DFT results

formula  case  functional  remark  result
the gas-phase ion-pair formation e⁻ + WO(NH2)2 → WO(NH2)⁺ + NH2⁻ + e⁻  -  B2GP-PLYP-D3(BJ)//ωB97X-D3(BJ)  not checked against measurements; a ground state's spin is unsure  reaction threshold energy from thermochemistry at 0 K 11.63 eV
amorphous Al$_2$O$_3$ film with TiN(001) top and bottom electrodes and 5.2 × 10¹⁴ cm⁻² of extra oxygen  N vacancy (in the electrode's outer plane; nearest its centre are O at 0.1 Å, Ti at 2.1 Å and Ti at 2.2 Å) in a stack  PBEsol on r²SCAN geometries  atoms' shifts narrowly missed their lab check; one small model of the interface; the stack has a lower, rebuilt form; includes a wider rearrangement of the stack; atoms move off their sites  defect-induced initial-state N 1s core-level shift for one atom 2.8 Å from the defect center 0.22 eV; defect-induced initial-state O 1s core-level shift for one atom 2.9 Å from the defect center -0.01 eV; average initial-state N 1s BE shift due to the defect for 3 atoms 2.9 Å from its center 0.15 eV; defect-induced ΔE$_B$(N 1s) (initial state, one atom 3.0 Å from the defect center, 3rd highest of 3 distinct values there) 0.01 eV; initial-state N 1s binding-energy shift caused by the defect (mean over 2 atoms 3.0 Å from the defect's centre, the 2nd highest in value of 3 sorts there) 0.10 eV; defect-induced chemical shift of the nitrogen 1s binding energy (initial state, one atom, highest value among 3 environments at 3.0 Å from the defect centre) 0.16 eV